Computed values

formula & space group & case & functional & result & observed \\
\hline
Sn15Be16ReAs32 & #81 & - & r2SCAN & V/N 22.1 Å³ per atom & - \\
1T-TiTe2 & #164 & - & optB86b-vdW & enthalpy of formation -0.71 eV/atom & formation enthalpy -50.9 kcal/mol \\
monticellite (CaMgSiO4) & Pnma & - & DD-r²SCANH & calculated bandgap energy 8.66 eV & - \\
ScAlN2 & Pna21 & - & r2SCAN & V/N 12.1 Å³ per atom & - \\
MgMnO5P & #9 & - & r²SCAN+U & maximum magnetic moment on an individual atom 3.30 μ_B; spontaneous magnetization 0.00 T; energy of the lowest non-ferromagnetic order relative to the ferromagnetic state -1 meV per magnetic atom & - \\
GaGe2Sb & I-42d & interstitial O & r²SCAN+rVV10 & relaxation volume of one O interstitial 13.9 Å³; O-induced change in net cell magnetic moment (one atom added) 0.00 μ_B & - \\
Ag2ZnSiSe4 & I-4 & neutral Se vacancy, Se-rich & r²SCAN+rVV10 & E_f 2.29 eV & - \\
Ni8LaP2 & #12 & - & r2SCAN & enthalpy of formation -0.49 eV/atom & - \\